| Compound | Space group | Theory | Result |
|---|---|---|---|
| SbS2 | C2/m | HSE06+D3(BJ) | calculated min. direct gap 1.084 eV |
| TlCdRhCl₆ | P312 | HSE06 hybrid DFT | calculated VBM–CBM gap 3.28 eV |